| formula | symmetry | theory | surface energy [J/m²] |
|---|---|---|---|
| (01-12) Al2 Ge2 Y1 surface | P-3m1, #164 | DFT (r2SCAN) | 0.72 |